Calculated properties

Task: estimate the r2SCAN meta-GGA result for ZnGeAs2 (zinc germanium arsenide) (P-4m2, tetragonal).
Answer: R at λ = 450 nm 35 %, R at λ = 550 nm 33 %, R at λ = 633 nm 33 % and R at λ = 650 nm 33 %

Task: estimate the r2SCAN meta-GGA result for Ni2CoSe2 (Ibam, orthorhombic).
Answer: Ni 3d projected DOS at the Fermi level (states/eV per Ni atom) 0.41, Co 3d projected DOS at the Fermi level (states/eV per Co atom) 0.56 and Se 4p projected DOS at the Fermi level (states/eV per Se atom) 0.17

Task: estimate the r2SCAN meta-GGA result for ZrRu6Ga5 (Cmmm, orthorhombic) (remark: metallic, and in good metals electrons carry most of the heat).
Answer: K/G 2.20, longitudinal elastic wave velocity (vl) 5.82 km s⁻¹, speed of sound (transverse waves) 3.10 km s⁻¹, average sound speed v_avg 3.46 km s⁻¹, characteristic Debye temperature Θ 426 K and theoretical minimum κL 1.1 W/(m K)

Q: What does r2SCAN with spin–orbit coupling give for YTiFe4 (F-43m)?
A: The magnetic polarization J (spin only) is 0.89 T.